crystal & space group & case & theory & remark & result \\
\hline
ScCu₂InO₄ & P2/m & under biaxial strain of +0.5% in the (001) plane & GGA-PBE & - & ΔE vs. the undeformed cell 0.325 meV per atom; average of the two in-plane principal stresses (tension taken as positive) 0.902 GPa \\
Al₃NPSb & P3m1 & uniaxially strained by -1.5% along [112̄0] & MACE-MPA-0 (machine-learned potential) & - & ΔE vs. the undeformed cell 0.695 meV per atom; uniaxial stress (+ tensile, − compressive) -0.773 GPa \\
WMo3S8 & P-6m2 & +0.75% uniaxial strain along [11-20] & PET-OMat-S+D3(BJ) (machine-learned potential) & - & ΔE vs. the undeformed cell 0.552 meV per atom; uniaxial stress (+ tensile, − compressive) 1.406 GPa \\
TaGe₂ & P6₂22 & uniaxially strained by +0.5% along [0001] & SevenNet-0 (machine-learned potential) & - & ΔE vs. the undeformed cell 0.259 meV per atom; uniaxial stress (+ tensile, − compressive) 1.048 GPa \\
MnZn₃ & P4/mmm & under biaxial strain of +1.5% in the (100) plane & PET-OMat-S (machine-learned potential) & doubtful & ΔE vs. the undeformed cell 2.746 meV per atom; average of the two in-plane principal stresses (tension taken as positive) 2.075 GPa \\
InGa4As5 & R3m & -0.8% uniaxial strain along [1-100] & PET-OMat-S (machine-learned potential) & - & ΔE vs. the undeformed cell 0.406 meV per atom; uniaxial stress (+ tensile, − compressive) -0.669 GPa \\
ordered Ta₂.₅Nb₀.₅Sb & P4̄m2 & under biaxial strain of +2% in the (001) plane & PET-OMAD-S (machine-learned potential) & - & ΔE vs. the undeformed cell 15.82 meV per atom; average of the two in-plane principal stresses (tension taken as positive) 6.862 GPa \\
SnSi5Ge6 & P3m1 & +3% biaxial strain in the (0001) plane, other dimensions held & r²SCAN & - & ΔE vs. the undeformed cell 23.64 meV per atom; average of the two in-plane principal stresses (tension taken as positive) 5.235 GPa \\
Mg5ZnO6 & Cmmm & -1% biaxial strain in the (001) plane & rigid-ion Morse (force field) & - & ΔE vs. the undeformed cell 2.027 meV per atom; average of the two in-plane principal stresses (tension taken as positive) -3.528 GPa \\
ordered AlSb₀.₂₅P₀.₂₅As₀.₅ & Pm & under biaxial strain of -3% in the (001) plane & r²SCAN & - & ΔE vs. the undeformed cell 23.01 meV per atom; average of the two in-plane principal stresses (tension taken as positive) -5.372 GPa \\
MgO & Pm-3n & -3% biaxial strain in the (001) plane & GGA-PBE & - & ΔE vs. the undeformed cell 18.52 meV per atom; average of the two in-plane principal stresses (tension taken as positive) -6.733 GPa \\
hexagonal Mg₂Ni & P6₂22 & uniaxially strained by -3% along [0001], zero transverse strain & EAM (force field) & doubtful: it relaxed to a cell whose proportions differ from the given one's by over 8% & ΔE vs. the undeformed cell 4.776 meV per atom; uniaxial stress (+ tensile, − compressive) -2.790 GPa \\
kalsilite (KAlSiO₄) & P6₃ & under biaxial strain of -2% in the (112̄0) plane & PET-OMAD-S (machine-learned potential) & - & ΔE vs. the undeformed cell 5.728 meV per atom; average of the two in-plane principal stresses (tension taken as positive) -3.201 GPa \\
Hf₅TaN₆ & Amm2 & under biaxial strain of +1.6% in the (001) plane & SevenNet-0 (machine-learned potential) & - & ΔE vs. the undeformed cell 8.389 meV per atom; average of the two in-plane principal stresses (tension taken as positive) 7.192 GPa \\
RuIn₃ & P4₂/mnm & under biaxial strain of +1.2% in the (001) plane & r²SCAN & - & ΔE vs. the undeformed cell 2.870 meV per atom; average of the two in-plane principal stresses (tension taken as positive) 1.710 GPa \\
rutile SnO₂ & P4₂/mnm & under biaxial strain of +2% in the (001) plane & LDA & doubtful & ΔE vs. the undeformed cell 8.445 meV per atom \\
cubic SrF₂ & Fm3̄m & +2.4% (110) biaxial strain, out-of-plane dimension fixed & PBE+D3(BJ) & - & ΔE vs. the undeformed cell 8.819 meV per atom; average of the two in-plane principal stresses (tension taken as positive) 3.312 GPa \\
Nb₂O₅ & Cmmm & uniaxially strained by +1.6% along [100] & GGA-PBE & doubtful: it includes the strain energy of another functional's geometry & ΔE vs. the undeformed cell 0.609 meV per atom \\
Hf₄CN₃ & Cmmm & under biaxial strain of -1% in the (001) plane & PET-MAD-S 1.6 (machine-learned potential) & - & ΔE vs. the undeformed cell 3.453 meV per atom; average of the two in-plane principal stresses (tension taken as positive) -4.728 GPa \\
anti-K2NiF4-type Ca₄Sb₂O & - & under biaxial strain of +0.8% in the (001) plane & CHGNet 0.3.0 (machine-learned potential) & - & ΔE vs. the undeformed cell 0.388 meV per atom; average of the two in-plane principal stresses (tension taken as positive) 0.314 GPa \\
ordered Si₀.₅Sn₀.₅ & Fmmm & under biaxial strain of -1.2% in the (010) plane & PET-OMat-S (machine-learned potential) & - & ΔE vs. the undeformed cell 2.710 meV per atom; average of the two in-plane principal stresses (tension taken as positive) -1.234 GPa \\
wurtzite CdSe & P6₃mc & uniaxially strained by +0.5% along [0001] & LDA & - & ΔE vs. the undeformed cell 0.117 meV per atom; uniaxial stress (+ tensile, − compressive) 0.324 GPa \\
LiNbO3-type ZnTiO₃ & - & uniaxially strained by +1.5% along [11̄00] & rigid-ion Morse (force field) & - & ΔE vs. the undeformed cell 1.947 meV per atom; uniaxial stress (+ tensile, − compressive) 4.087 GPa \\
ordered PbSe₀.₅Te₀.₅ & P4/mmm & uniaxially strained by +1.5% along [110] & PET-OMAD-S (machine-learned potential) & - & ΔE vs. the undeformed cell 2.445 meV per atom; uniaxial stress (+ tensile, − compressive) 1.631 GPa \\